DFT results

| compound | space group | method | remark | heat of formation [eV/atom] |
|---|---|---|---|---|
| TaRuC | P-62m, #189 | DFT (PBEsol) | - | 0.00 |
| ScNbRu4 | F-43m | hybrid DFT (HSE06) | - | -0.20 |
| SrHfSi2O7 | Cmcm, #63 | DFT (r2SCAN) | - | -3.29 |
| KInS2 | P3m1, #156 | WC | doubtful: it includes the strain energy of another functional's geometry | -0.85 |
| Sc3InS | Pm-3m | PET-MAD-S 1.6 (machine-learned potential) | - | -1.03 |
| Ca2HFCl2 | P-4m2, #115 | hybrid DFT (HSE06) | - | -2.45 |
| Ca6SeS5 | P-62m, #189 | hybrid DFT (HSE06) | - | -2.22 |
| Ru2Si | Fm-3m | LAK | - | -0.20 |